Simulation summary

r2SCAN+rVV10//rev-vdW-DF2 predicts that the CH3CH(CH3)OH adsorbate on Rh(111) (remark: the same calculation in rev-vdW-DF2 missed its lab check on binding energies; the slab's lower magnetic state isn't used) has an adsorption Gibbs free energy ΔG_ads(T, p) at T = 200 °C and p = 10 Pa, harmonic approximation of 0.20 eV, an adsorption Gibbs free energy ΔG_ads(T, p) at T = 300 °C and p = 10 Pa, harmonic approximation of 0.45 eV and an adsorption Gibbs free energy ΔG_ads(T, p) at T = 400 °C and p = 10 Pa, harmonic approximation of 0.69 eV. r2SCAN-D4//ωB97X-D3(BJ) predicts that the gas-phase dissociative electron attachment e⁻ + Nb(NtBu)F2 → NbF2⁻ + NtBu (remark: not checked against measurements) has a thermochemical threshold at 0 K of 4.40 eV. scalar-relativistic ωB97M-V predicts that a free pair of neutral manganese and selenium atoms (lowest electronic state found, relative to the separate atoms) (remark: not checked against measurements) has an interatomic potential at 2 Å of -1.803 eV. rev-vdW-DF2 predicts that the loss of one O atom from adsorbed MoO2I2 to the Mo(110) surface, leaving MoOI2* and O* (remark: it probably has a faster way to split) has a TS Mo···O distance (bond cleavage) of 2.69 Å, an abs(ν_imag) at the TS, rigid slab of 40 1/cm, a transition-state net Bader charge of the adsorbate of -2.39 e and a zero-point energy contribution to the forward activation barrier of -0.02 eV. r2SCAN-D4/SMD//B3LYP-D4 predicts that the aqueous reaction Si(OCH3)3(CH2OC(O)(CH2CH2CH3)) + H2O → Si(OH)(OCH3)2(CH2OC(O)(CH2CH2CH3)) + CH3OH (undissociated molecules at 1 mol/L in pure water, no explicit solvent) (remark: checked against only a few measurements) has a G(products) − G(reactants) at 25 °C of -15.6 kJ/mol. r2SCAN predicts that an O atom (bonded to 2 In and 2 Zn; 3.96 Å from the defect) at an O vacancy (charge 0; the missing O was bonded to 2 In and 2 Zn; nearest metals In at 1.5 Å, Zn at 2.3 Å, In at 2.3 Å, Zn at 3.3 Å and Ga at 3.4 Å) in low-density amorphous InGaZnO4 (5.24 g/cm³) (remark: not checked against measurements; a learned potential made the glass; with the core hole its sign may differ) has an initial-state O 1s core-level binding energy shift relative to the O average in the defect-free film of 0.48 eV and an initial-state O 1s core-level shift (CLS) from the same atom's binding energy in the pristine structure of -0.01 eV. LC-ωPBE-D3(BJ)/SMD//B3LYP-D4 predicts that the aqueous cleavage of the Si-O bond of Si(OH)F2-OSi(OH)3 (a cluster model of SiO2) by HF (3 further explicit waters, etchant at 1 mol/L, associative path) (remark: this method missed its lab check) has an overall free-energy barrier ΔG‡ (25 °C, largest climb from the reactants or any earlier minimum) of 35.3 kJ/mol and a log10 of the Eyring rate constant per bond (s⁻¹) at 25 °C and 1 M etchant of 6.6. rev-vdW-DF2 predicts that the band of the N-H stretch of hydrogen-bonded NH2 bonded to Hf and Si (one mode per cell) at the reacting site after the step N-HfCl3* + NH3 → N-HfCl2(NH2)* + HCl (earlier: HfCl4 binds at N-H and loses Cl as HCl) on NH2/NH-terminated β-Si3N4(0001) (6.0 NH2 nm⁻², 6.0 NH nm⁻²) (1.5 nm² cell) (remark: the product may have lower forms) has a mean bond length ⟨r⟩ of the stretching bonds of 1.045 Å. r2SCAN with a full core hole gives an O atom (neighbours Ga at 1.85 Å (which has 4 O), Zn at 1.91 Å (4 O), In at 2.15 Å (6 O)) in amorphous In-Ga-Zn oxide (In:Ga:Zn = 1:2:1) (defect-free, quenched sample 1, 1 eV broadening, energy scale calibrated to ZnO's measured peak) (remark: not checked against measurements; a learned potential made the glass) an absolute height of the 1st of 3 peaks in the oxygen K-edge absorption spectrum of 1.37 Mb, an O K-edge XANES peak height (absolute cross section, 2nd of 3 peaks) of 0.97 Mb and an O K-edge XAS peak height (absolute cross section, 3rd of 3 peaks) of 0.39 Mb. rev-vdW-DF2 gives the reaction Al(dmap)(CH3)* → Al(dmap)* + CH3* on Al-terminated θ-CuAl2(001) (dmap: 1-dimethylamino-2-propoxide) a TS Al···C distance (bond cleavage) of 2.52 Å, an abs(ν_imag) at the TS, rigid slab of 95 1/cm, a transition-state net Bader charge of the adsorbate of -0.52 e and a zero-point energy contribution to the forward activation barrier of -0.02 eV. binary-encounter-Bethe (BEB) theory on Hartree-Fock orbitals with an ωB97M-V threshold gives gaseous CuCp(PF3) (name: (cyclopentadienyl)(trifluorophosphine)copper) (remark: not checked against measurements; Hartree-Fock's electronic state may differ from DFT's) a total electron-impact ionization cross section Q_ion(10 eV) of 0.722 Å², a total electron-impact ionization cross section Q_ion(12 eV) of 1.46 Å², a total electron-impact ionization cross section Q_ion(15 eV) of 2.59 Å², a total electron-impact ionization cross section Q_ion(20 eV) of 4.98 Å², a total electron-impact ionization cross section Q_ion(30 eV) of 9.82 Å² and a total electron-impact ionization cross section Q_ion(50 eV) of 14.9 Å². r2SCAN+rVV10//rev-vdW-DF2 gives Ru(acac)2* → Ru(CH3C(O)CHC(CH2)O)(acac)* + H* on Ru(10-11) (acac: acetylacetonate) (remark: the same calculation in rev-vdW-DF2 missed its lab check; the top lies below the separated reactants or products) an activation barrier relative to the adsorbed reactant of -0.06 eV.